First-principles data

We ran r²SCAN on SrAu6Ga in R-3m and found that its EFG tensor eigenvalue V_zz for Au is -16.1 ×10²¹ V/m² and its Au-site field-gradient asymmetry parameter is 0.51.